Calculated properties

PBEsol ΔSCF on r²SCAN geometries run on diamond cubic Si (Fd-3m), Pt on Si's site next to Te on Si's site, charge +2, atom: Si with 3 Si at 2.33 to 2.35 Å and 1 Te at 2.59 Å, 2.6 Å from the defect (remark: such values missed their lab check; one k-point can split like atoms by about 0.3 eV; the frozen core may make Si's shifts 10 to 20% too large) finished: Si 2p core-electron binding energy shift (ΔCEBE) relative to the pristine lattice = 0.99 eV
HSE06 ΔSCF run on SiO2 on polar GaN surfaces, Si atom (bonded to 3 O at 1.63 to 1.64 Å and 1 Si at 2.37 Å; 1.4 Å from the defect's centre; 2.6 Å into the amorphous SiO2 from the interface at the Ga face (0001) of GaN) at an O vacancy (charge 0; 2.5 Å into the amorphous SiO2 from the interface at the Ga face (0001) of GaN) in a stack (remark: atoms' shifts narrowly missed their lab check; one small model of the interface; the frozen core made Si's shifts 12% too large in test molecules) finished: ΔE_B(Si 2p) referenced to the average line position inside the a-SiO2 layer without the defect = -1.17 eV
PBEsol ΔSCF on HSE06 geometries run on amorphous SiO2 on amorphous InGaZnO4, Si atom (bonded to 3 O at 1.61 to 1.65 Å and 1 S at 2.13 Å; bonded to the added S; 0.2 Å into the amorphous SiO2 from the interface) at an O vacancy with added S (charge 0; 0.7 Å into the amorphous InGaZnO4 from the interface) in a stack (remark: atoms' shifts narrowly missed their lab check; one small model of the interface; the frozen core made Si's shifts 12% too large in test molecules) finished: ΔE_B(Si 2p) referenced to the average line position inside the a-SiO2 layer without the defect = -0.75 eV, Si 2p initial-state shift with respect to the average binding energy in the interior of the amorphous SiO2 without the defect = 0.04 eV, final-state contribution to the Si 2p core-level shift relative to the mean line inside defect-free amorphous SiO2 = -0.79 eV
HSE06 ΔSCF run on SiO2/4H-SiC (polar faces), Si atom (bonded to 4 C at 1.81 to 1.90 Å; bonded to the added C; 5.8 Å into the 4H-SiC from the interface at the Si face (0001) of 4H-SiC) at interstitial C (charge -2; 6.6 Å into the 4H-SiC from the interface at the Si face (0001) of 4H-SiC) in a stack (remark: atoms' shifts narrowly missed their lab check; one small model of the interface; the frozen core made Si's shifts 12% too large in test molecules) finished: ΔE_B(Si 2p) relative to the same atom in the defect-free system = -1.09 eV
r²SCAN ΔSCF on HSE06 geometries run on Si3N4 on Si(001), Si atom (bonded to 1 N at 1.82 Å and 2 Si at 2.36 to 2.45 Å; 3.2 Å from the defect's centre; 1.0 Å into the Si from the interface) at an N vacancy with added H (charge 0; 0.3 Å into the amorphous Si3N4 from the interface) in a stack (remark: atoms' shifts narrowly missed their lab check; one small model of the interface; atoms move off their sites; the frozen core made Si's shifts 12% too large in test molecules) finished: Si 2p core-level shift relative to the mean binding energy inside defect-free Si = 0.86 eV
HSE06 ΔSCF run on amorphous HfO2 on amorphous SiO2, Si atom (bonded to 4 O at 1.59 to 1.71 Å; 3.8 Å from the defect's centre; 0.9 Å into the amorphous SiO2 from the interface) at interstitial O (charge 0; 0.7 Å into the amorphous SiO2 from the interface) in a stack (remark: atoms' shifts narrowly missed their lab check; one small model of the interface; includes a wider rearrangement of the stack; atoms move off their sites; the frozen core made Si's shifts 12% too large in test molecules) finished: ΔE_B(Si 2p) referenced to the average line position inside the a-SiO2 layer without the defect = -0.47 eV
PBEsol ΔSCF on HSE06 geometries run on Si(001)–Si4O5N2 interface, Si atom (bonded to 1 F at 1.62 Å, 1 O at 1.62 Å and 2 Si at 2.32 to 2.35 Å; bonded to the added F; 1.1 Å into the Si from the interface) at a regular Si-Si bond with added F (charge 0; spin moment 1 μB; 0.9 Å into the Si from the interface) in a stack (remark: atoms' shifts narrowly missed their lab check; one small model of the interface; the mean of any spin-split line; a bond of the stack has broken; the frozen core made Si's shifts 12% too large in test molecules) finished: Si 2p core-level shift relative to the mean binding energy inside defect-free Si = 1.70 eV
r²SCAN ΔSCF on HSE06 geometries run on HfO2/SiO2 on s-Si0.75Ge0.25(001) (pseudomorphic to Si), Si atom (bonded to 1 S at 2.11 Å, 2 Ge at 2.34 Å and 1 Si at 2.42 Å; bonded to the added S; 0.9 Å into the Si0.75Ge0.25 from the Si0.75Ge0.25/SiO2 interface at the channel's lower face) at a Si dangling bond (backed by two Ge and one Si) with added S (charge -1; 0.2 Å into the Si0.75Ge0.25 from the Si0.75Ge0.25/SiO2 interface at the channel's lower face) in a stack (remark: atoms' shifts narrowly missed their lab check; one small model of the interface; the alloy is an ordered stand-in; the frozen core made Si's shifts 12% too large in test molecules) finished: ΔE_B(Si 2p) relative to the same atom in the defect-free system = 0.31 eV
HSE06 ΔSCF run on Si(001)–SiO2 interface, Si atom (bonded to 3 Si at 2.28 to 2.33 Å; 2.7 Å from the defect's centre; 2.2 Å into the Si from the interface) at C on Si's site with added H (charge -1; 3.8 Å into the Si from the interface) in a stack (remark: atoms' shifts narrowly missed their lab check; one small model of the interface; the frozen core made Si's shifts 12% too large in test molecules) finished: Si 2p core-level shift relative to the mean binding energy inside defect-free Si = -1.65 eV
HSE06 ΔSCF run on coherent epitaxial Si0.5Ge0.5 film on Si(001), Si atom (bonded to 2 Si at 2.36 Å and 1 Ge at 2.48 Å; 2.1 Å from the defect's centre; 6.0 Å into the Si0.5Ge0.5 from the interface) at a Ge vacancy (charge -2; 4.9 Å into the Si0.5Ge0.5 from the interface) in a stack (remark: atoms' shifts narrowly missed their lab check; one small model of the interface; the frozen core made Si's shifts 12% too large in test molecules) finished: ΔE_B(Si 2p) relative to the same atom in the defect-free system = -0.83 eV
PBEsol ΔSCF on HSE06 geometries run on SiO2 on Si0.5Ge0.5(001) pseudomorphic to Si, Si atom (bonded to 3 O at 1.63 to 1.65 Å and 1 Si at 2.47 Å; 1.4 Å from the defect's centre; 5.9 Å into the amorphous SiO2 from the other interface) at an O vacancy (charge 0; 5.6 Å into the amorphous SiO2 from the interface) in a stack (remark: atoms' shifts narrowly missed their lab check; one small model of the interface; the alloy is an ordered stand-in; a final state kept from drawing electrons into an empty level; the frozen core made Si's shifts 12% too large in test molecules; includes this model's interface dipole) finished: Si 2p core-level shift relative to the mean binding energy inside defect-free Si0.5Ge0.5 = 3.34 eV, initial-state component of the Si 2p binding-energy shift, referenced to the average peak position inside the pristine Si0.5Ge0.5 = 1.41 eV, core-hole relaxation part of the Si 2p chemical shift with respect to the mean line inside the defect-free Si0.5Ge0.5 = 1.93 eV
r²SCAN ΔSCF run on 4H-silicon carbide (P63mc), substitutional Be impurity at the Si site next to a substitutional N impurity at the C site, 4H polytype, charge -1, on the Si site with 4 C at 1.89 to 1.90 Å and the C site with 4 Si at 1.88 to 1.90 Å, atom: Si with 1 N at 1.82 Å and 3 C at 1.88 to 1.89 Å, 1.8 Å from the defect (remark: such values missed their lab check; the frozen core may make Si's shifts 10 to 20% too large) finished: silicon 2p core-electron binding energy minus its value at the same site in the defect-free lattice = 0.21 eV, Si 2p XPS chemical shift vs. the mean of all silicon sites in the defect-free crystal = 0.19 eV, initial-state contribution to the Si 2p core-level shift relative to the same site in the perfect crystal = 0.14 eV, final-state term of the Si 2p CLS (referenced to the equivalent site in the defect-free bulk) = 0.07 eV
PBEsol ΔSCF on HSE06+D3(BJ) geometries run on amorphous SiO2 film on a monolayer of MoS2, Si atom (bonded to 4 O at 1.57 to 1.77 Å; 3.4 Å from the defect's centre; 4.5 Å into the amorphous SiO2 from the interface) at an O vacancy (charge +2; 2.7 Å into the amorphous SiO2 from the interface) in a stack (remark: atoms' shifts narrowly missed their lab check; one small model of the interface; atoms move off their sites; not converged with the cell's size; the frozen core made Si's shifts 12% too large in test molecules) finished: ΔE_B(Si 2p) referenced to the average line position inside the a-SiO2 layer without the defect = 1.56 eV, Si 2p initial-state shift with respect to the average binding energy in the interior of the amorphous SiO2 without the defect = 1.72 eV, final-state contribution to the Si 2p core-level shift relative to the mean line inside defect-free amorphous SiO2 = -0.16 eV
PBEsol ΔSCF on r²SCAN geometries run on HfZrO4 (Pc), Si on Hf's site next to Ta on Hf's site, polar orthorhombic phase, Hf and Zr in alternate (001) planes, charge -1, atom: Si with 3 O at 1.73 to 1.79 Å, part of the defect (remark: such values missed their lab check; the frozen core may make Si's shifts 10 to 20% too large) finished: Si 2p XPS chemical shift vs. Si on the Hf site (q = 0) = -2.52 eV
r²SCAN ΔSCF on HSE06 geometries run on orthorhombic Hf0.5Zr0.5O2(100) on amorphous SiO2, Si atom (bonded to 4 O at 1.59 to 1.64 Å; 2.2 Å from the defect's centre; 1.5 Å into the amorphous SiO2 from the interface) at an O vacancy (charge +2; 0.6 Å into the amorphous SiO2 from the interface) in a stack (remark: atoms' shifts narrowly missed their lab check; one small model of the interface; the alloy is an ordered stand-in; includes a wider rearrangement of the stack; atoms move off their sites; the frozen core made Si's shifts 12% too large in test molecules) finished: ΔE_B(Si 2p) relative to the same atom in the defect-free system = 0.45 eV
r²SCAN ΔSCF on HSE06 geometries run on HfO2-on-SiO2 dielectric stack on the (001) surface of silicon, Si atom (bonded to 4 O at 1.58 to 1.85 Å; 3.1 Å from the defect's centre; 2.2 Å into the amorphous SiO2 from the Si/SiO2 interface at the channel's lower face) at an O vacancy (charge +2; 2.6 Å into the amorphous SiO2 from the SiO2/HfO2 interface nearest the channel's lower face) in a stack (remark: atoms' shifts narrowly missed their lab check; one small model of the interface; includes a wider rearrangement of the stack; atoms move off their sites; a final state kept from drawing electrons into an empty level; the frozen core made Si's shifts 12% too large in test molecules; not converged with the cell's size) finished: ΔE_B(Si 2p) relative to the same atom in the defect-free system = 1.72 eV
r²SCAN ΔSCF on HSE06 geometries run on ZrO2-on-SiO2 dielectric stack on the (001) surface of silicon, Si atom (bonded to 2 O at 1.63 to 1.64 Å and 2 Si at 2.32 to 2.36 Å; 5.8 Å from the defect's centre; 0.5 Å into the Si from the Si/SiO2 interface at the channel's upper face) at interstitial H (charge -1; 2.8 Å into the amorphous SiO2 from the Si/SiO2 interface at the channel's upper face) in a stack (remark: atoms' shifts narrowly missed their lab check; one small model of the interface; atoms move off their sites; the frozen core made Si's shifts 12% too large in test molecules) finished: ΔE_B(Si 2p) relative to the same atom in the defect-free system = -0.05 eV
r²SCAN ΔSCF run on beta-silicon nitride, substitutional Mg impurity at the Si site next to a Si antisite on the N site, charge +1, on the N site with 3 Si at 1.73 Å, atom: Si with 3 N at 1.88 to 2.02 Å, part of the defect (remark: such values missed their lab check; the frozen core may make Si's shifts 10 to 20% too large) finished: Si 2p core-electron binding energy shift (ΔCEBE) relative to the pristine lattice = -0.67 eV, initial-state component of the silicon 2p XPS chemical shift, referenced to the defect-free host = -0.45 eV, final-state contribution to the Si 2p core-level shift relative to the perfect crystal = -0.22 eV
PBEsol ΔSCF on HSE06 geometries run on HfO2 on Si(001), Si atom (bonded to 3 Si at 2.31 to 2.36 Å and 1 Sb at 2.62 Å; bonded to the added Sb; 2.0 Å into the Si from the interface) at a Si dangling bond (backed by two Si and one O) with Sb in place of the Si (charge 0; 0.1 Å into the Si from the interface) in a stack (remark: atoms' shifts narrowly missed their lab check; one small model of the interface; the frozen core made Si's shifts 12% too large in test molecules) finished: ΔE_B(Si 2p) relative to the same atom in the defect-free system = 0.11 eV, Si 2p initial-state shift referenced to the same atom without the defect = 0.21 eV, final-state contribution to the Si 2p core-level shift relative to the same atom without the defect = -0.10 eV
r²SCAN ΔSCF on HSE06 geometries run on Si3N4 on polar GaN surfaces, Si atom (bonded to 3 N at 1.77 to 1.85 Å; 0.0 Å from the defect's centre; 5.2 Å into the amorphous Si3N4 from the interface at the N face (000-1) of GaN) at a Si dangling bond (backed by three N) (charge -1; 5.2 Å into the amorphous Si3N4 from the interface at the N face (000-1) of GaN) in a stack (remark: atoms' shifts narrowly missed their lab check; one small model of the interface; the frozen core made Si's shifts 12% too large in test molecules) finished: ΔE_B(Si 2p) relative to the same atom in the defect-free system = -1.85 eV
HSE06 ΔSCF run on all-amorphous Al2O3-on-SiO2 stack, Si atom (bonded to 4 O at 1.58 to 1.81 Å; 2.4 Å from the defect's centre; 4.5 Å into the amorphous SiO2 from the interface) at an O vacancy (charge +2; 2.9 Å into the amorphous SiO2 from the interface) in a stack (remark: atoms' shifts narrowly missed their lab check; one small model of the interface; the frozen core made Si's shifts 12% too large in test molecules) finished: ΔE_B(Si 2p) relative to the same atom in the defect-free system = 2.78 eV
r²SCAN ΔSCF run on zinc-blende GaP (F-43m), O on P's site next to Si on Ga's site, charge 0, atom: Si with 1 O at 1.62 Å and 3 P at 2.26 to 2.37 Å, part of the defect (remark: such values missed their lab check; one k-point can split like atoms by about 0.3 eV; the frozen core may make Si's shifts 10 to 20% too large) finished: Si 2p XPS chemical shift vs. Si on the Ga site (q = +1) = -0.12 eV, initial-state term of ΔE_B(Si 2p) (reference: Si on the Ga site, defect charge +1) = -0.39 eV, core-hole screening contribution to the Si 2p binding-energy shift with respect to substitutional Si_Ga with charge +1 = 0.27 eV
r²SCAN ΔSCF on HSE06 geometries run on Si3N4 on polar Al0.25Ga0.75N surfaces, Si atom (bonded to 3 N at 1.73 to 1.77 Å and 1 Si at 2.64 Å; 1.3 Å from the defect's centre; 3.3 Å into the amorphous Si3N4 from the interface at the N face (000-1) of Al0.25Ga0.75N) at an N vacancy (charge -1; 4.0 Å into the amorphous Si3N4 from the interface at the N face (000-1) of Al0.25Ga0.75N) in a stack (remark: atoms' shifts narrowly missed their lab check; one small model of the interface; a bond of the stack has broken; the frozen core made Si's shifts 12% too large in test molecules) finished: ΔE_B(Si 2p) relative to the same atom in the defect-free system = -0.66 eV
PBEsol ΔSCF on HSE06 geometries run on HfO2/SiO2 on s-Si0.5Ge0.5(001) (pseudomorphic to Si), Si atom (bonded to 1 O at 1.70 Å, 1 Si at 2.42 Å and 1 Ge at 2.47 Å; 0.0 Å from the defect's centre; at the Si0.5Ge0.5/SiO2 interface at the channel's lower face) at a Si dangling bond (backed by one Ge, one O and one Si) (charge -1; at the Si0.5Ge0.5/SiO2 interface at the channel's lower face) in a stack (remark: atoms' shifts narrowly missed their lab check; one small model of the interface; the alloy is an ordered stand-in; the frozen core made Si's shifts 12% too large in test molecules) finished: ΔE_B(Si 2p) relative to the same atom in the defect-free system = -1.26 eV, Si 2p initial-state shift referenced to the same atom without the defect = -1.00 eV, final-state contribution to the Si 2p core-level shift relative to the same atom without the defect = -0.26 eV
PBEsol ΔSCF on HSE06 geometries run on SiO2 on Si0.75Ge0.25(001) pseudomorphic to Si, Si atom (bonded to 3 Si at 2.32 to 2.37 Å and 1 Ge at 2.41 Å; 3.9 Å from the defect's centre; 6.3 Å into the Si0.75Ge0.25 from the interface) at a Ge vacancy (charge -2; 6.3 Å into the Si0.75Ge0.25 from the interface) in a stack (remark: atoms' shifts narrowly missed their lab check; one small model of the interface; the alloy is an ordered stand-in; the frozen core made Si's shifts 12% too large in test molecules) finished: ΔE_B(Si 2p) relative to the same atom in the defect-free system = -0.71 eV, Si 2p initial-state shift referenced to the same atom without the defect = -0.68 eV, final-state contribution to the Si 2p core-level shift relative to the same atom without the defect = -0.03 eV